r²SCAN+rVV10 run on TlSeS (C2) finished: calculated least direct gap with spin-orbit coupling = 1.15 eV
r²SCAN+U run on NaMn(AsO4)(CO3) (No. 4) finished: formation energy = -1.66 eV per atom
r²SCAN shifted to the HSE06 gap run on BiInO3 (No. 62) finished: refractive index at long wavelengths = 2.32, electronic permittivity = 5.37, refractive index at 589 nm = 2.41, birefringence at long wavelengths = 0.042, birefringence at 589 nm = 0.043, Abbe number = 19
r²SCAN+rVV10 run on MnSbO2At (No. 11) finished: hole mass (along b) = 0.31 m_e, hole mass (along a) = 1.5 m_e
r²SCAN+U+rVV10 run on hohmannite (Fe2O(SO4)2·8H2O) finished: log moment slope with log volume = 0.02, hydrostatic bulk modulus = 33.9 GPa
r2SCAN meta-GGA run on Hf3Zn11 (No. 71) finished: interband ε2 (0.5 eV) = 69, interband ε2 (0.75 eV) = 49, interband ε2 (1 eV) = 39, interband ε2 (1.25 eV) = 31, interband ε2 (1.5 eV) = 22, interband ε2 (2 eV) = 19
r²SCAN+rVV10 run on Fr2Sn3Te5 (No. 12) finished: field gradient Vzz (Fr) = -10.6 ×10²¹ V/m², field gradient's asymmetry (Fr) = 0.49
HSE06 hybrid DFT run on C7H5CuN4S (No. 14) finished: calculated band gap = 2.51 eV
r²SCAN+rVV10 shifted to the HSE06 gap run on PrTeI (No. 59) finished: refractive index at long wavelengths = 2.70, electronic permittivity = 7.31, refractive index at 589 nm = 2.80, birefringence at long wavelengths = 0.335, birefringence at 589 nm = 0.193, onset of direct absorption at 1 per μm = 1.07 eV
r2SCAN meta-GGA run on Lu5Si3B (No. 193) finished: states at the Fermi level = 0.67 per eV per atom
r²SCAN+rVV10 run on RbKCl2 (R-3m) finished: field gradient Vzz (Rb) = -1.23 ×10²¹ V/m², field gradient's asymmetry (Rb) = 0.00, quadrupole coupling size (Rb) = 3.96 MHz, highest NQR line (Rb) = 1.98 MHz, field gradient Vzz (K) = 0.41 ×10²¹ V/m², field gradient's asymmetry (K) = 0.00
r²SCAN+rVV10 run on SiP2S6 (No. 146) finished: mean Bader basin volume (Si) = 6.6 Å³, mean Bader basin volume (P) = 11.4 Å³, mean Bader basin volume (S) = 25.9 Å³
r²SCAN+U run on Pu2Br2F3 (No. 12) finished: largest spin moment within a sphere = 4.80 μB
r2SCAN meta-GGA run on Y2CoCuC (No. 123) finished: net magnetic moment = 0.00 μB per atom
r²SCAN+rVV10 run on CsInSnCl6 (No. 149) finished: mean Bader basin volume (Cs) = 39.4 Å³, mean Bader basin volume (In) = 13.6 Å³, mean Bader basin volume (Sn) = 22.8 Å³, mean Bader basin volume (Cl) = 34.3 Å³
r²SCAN+rVV10 run on Y2S3 (No. 167) finished: nearest neighbours (Y–S) = 2.70 Å
r²SCAN shifted to the HSE06 gap run on AgBi5Nb4O18 (No. 8) finished: onset of direct absorption at 1 per μm = 3.84 eV, calculated onset above band gap = 0.23 eV, onset of direct absorption at 10 per μm = 4.62 eV, direct absorption at 589 nm = 0.00 per μm, efficiency of an ideal solar cell 0.5 μm thick by direct absorption = 0.2 %
r2SCAN meta-GGA run on Rb(NH3)2F (No. 15) finished: distance to the next valence band = 0.21 eV
r²SCAN+rVV10 run on Ag2Sb3Te3Se2 (No. 139) finished: field gradient Vzz (Ag) = -1.82 ×10²¹ V/m², field gradient's asymmetry (Ag) = 0.00, field gradient Vzz (Se) = 25.0 ×10²¹ V/m², field gradient's asymmetry (Se) = 0.00
r2SCAN meta-GGA run on Nb4Ni5Sn5 (No. 82), 119Sn Mössbauer spectrum finished: mean isomer shift against CaSnO3 or SnO2 = 1.58 mm/s
r2SCAN meta-GGA run on Ca5Sn4 (No. 12) finished: mean Bader basin volume (Ca) = 16.7 Å³, mean Bader basin volume (Sn) = 48.7 Å³
r²SCAN+rVV10 run on CaBi (No. 12) finished: nearest neighbours (Bi–Bi) = 3.17 Å, nearest neighbours (Ca–Bi) = 3.22 Å
r²SCAN+U run on K2CoPd2O6 (No. 12) finished: mean electron effective mass = 2.10 electron masses
r²SCAN+U run on CaLa9Cr5Ti5O30 (No. 1) finished: electron density of states mass = 6.7 m_e, effective density of conduction states at 300 K = 4.3e+20 per cm³, distance to the next conduction band of its spin = 0.04 eV, distance to the conduction bottom of the other spin = 0.03 eV, hole mass = 6.4 m_e, hole density of states mass = 5.0 m_e
r²SCAN+rVV10 run on Cs2Au2SnS4 (No. 70) finished: bulk over shear modulus = 2.22, longitudinal sound speed = 2.36 km/s, transverse sound speed = 1.25 km/s, mean sound speed = 1.40 km/s, Debye temperature = 135 K, minimum lattice thermal conductivity = 0.28 W/(m K)
r2SCAN meta-GGA run on Y6SnS5 (No. 12) finished: elastic constant (C46) = 26.8 GPa
r2SCAN meta-GGA run on NbRh5Si (P4/mmm) finished: nearest neighbours (Rh–Si) = 2.41 Å, nearest neighbours (Nb–Rh) = 2.72 Å, nearest neighbours (Rh–Rh) = 2.72 Å
r²SCAN+rVV10 run on Sr2SnS4 (Pnma) finished: electrons per atom (filled shells, Sn 5s) = 1.1, band centre from the valence band top (filled shells, Sn 5s) = -7.67 eV, electrons per atom (filled shells, Sn 5p) = 2.0, electrons per atom (filled shells, S 3p) = 5.1, band centre from the valence band top (filled shells, S 3p) = -1.15 eV
r2SCAN meta-GGA run on BaCo2Ga6Al3 (No. 191) finished: interband ε2 (3 eV) = 20, interband ε2 (5 eV) = 8.5
r2SCAN meta-GGA run on ScFe4B4 (P42/n) finished: volume = 10.1 Å³ per atom
r²SCAN+rVV10 run on Mn2TaTe6 (No. 12) finished: net magnetic moment = 0.79 μB per atom
r2SCAN meta-GGA run on Ca3Pt6SiB2 (No. 166) finished: calculated band gap = 0.00 eV